Computed values

| Compound | Space group | Method | Calculated onset above band gap [eV] | Onset of direct absorption at 10 per μm [eV] | Direct absorption at 589 nm [per μm] | Efficiency of an ideal solar cell 0.5 μm thick by direct absorption [%] |
|---|---|---|---|---|---|---|
| CaVO3 | P-1 | r2SCAN+U shifted to the HSE06 gap | 0.22 | 2.68 | 2.4 | 21.2 |
| Cs2LiScBi2 | Ibam | r2SCAN+rVV10 shifted to the HSE06 gap | 0.30 | 2.21 | 6.1 | 25.1 |